Computed values

compound, symmetry, case, method, remark, result
MgSc2Mn, "P4/mmm, #123", "(110)-oriented surface, 8.9 Å slab", hybrid DFT (HSE06), doubtful, electron work function 3.52 eV
CdSn4Se5, I4, -, DFT (PBEsol), -, calculated E_LUMO − E_HOMO 0.000 eV